Simulation summary

At the r2SCAN+U with independent particles and r2SCAN+U's gap, at long wavelengths level, CuO₃Ra₂ (Immm, orthorhombic) shows an independent-particle birefringence Δn in the long-wavelength limit of 0.841 and a zero-frequency IPA refractive index n(0) of 2.47.
At the PBEsol level, GeNbZr (I4/mmm, tetragonal) shows a net magnetic moment μ of 0.00 μ_B/atom.
According to r²SCAN, Y2Ti3O9 (P21/c) has a formation enthalpy of -3.52 eV/atom.
At the PBEsol level, a PPdRh(110) slab (F-43m, cubic) shows a WF of 4.90 eV.
According to r²SCAN, GaNa₄O₄V (R-3m, rhombohedral) has a volume per atom of 13.6 Å³/atom.
At the r2SCAN+U level, Bi₂Ni₂O₇ (R-3m, rhombohedral) shows a net magnetic moment μ of 0.28 μ_B/atom.
According to r²SCAN, Mg2GeO4 (Fd-3m) has an average sound velocity vm of 5.52 km s⁻¹, a maximum sound velocity over all directions of 8.87 km s⁻¹, a min. single-crystal sound speed (all directions) of 4.48 km s⁻¹, a longitudinal acoustic impedance of the polycrystalline aggregate of 37.6 MRayl and a Cahill's glass limit of the phonon thermal conductivity at room temperature of 1.57 W m⁻¹ K⁻¹.
At the r2SCAN+rVV10 level, the (100) surface of Si2O3Se (Ima2) shows a specific surface energy of 1.52 J/m^2.
According to HSE06, of the electrons alone, at long wavelengths, BaF₅NW (Pmn2₁, orthorhombic) has a birefringence Δn of 0.214 and a n of 1.645.
At the r²SCAN level, Li8O(O2)3 (P-6m2) shows a formation enthalpy of -1.58 eV/atom.
According to Ziman's formula (on r2SCAN's electron-phonon coupling, with PBEsol's spin-orbit correction), Ti2NbHgB4 (P-6m2) (spin-orbit: if heavy) has a (1/ρ)(dρ/dT) of the phonon-limited resistivity at room temperature in r2SCAN with any SOC correction of 0.422 % per K.
According to r2SCAN+rVV10, Se₆TaTlW₂ (P-62m, hexagonal) (temperature: 300) has a phonon thermal conductivity κph in the direction where it is highest, from the Boltzmann equation with r2SCAN at room temperature of 7.48 W m⁻¹ K⁻¹, an isotropic average of the lattice thermal conductivity tensor at room temperature without isotopic disorder (phonon Boltzmann equation, r2SCAN meta-GGA) of 5.43 W m⁻¹ K⁻¹, a proportion of heat-carrying phonon scattering due to four-phonon interactions in an r2SCAN BTE calculation at room temperature of 12.1 %, a mean free path above which phonons carry half of the heat at room temperature (Boltzmann transport, r²SCAN) of 29.1 nm, a κph,a (300 K, r2SCAN BTE) of 7.48 W m⁻¹ K⁻¹ and a b-axis κl at room temperature obtained by solving the BTE with the r²SCAN functional of 7.48 W m⁻¹ K⁻¹.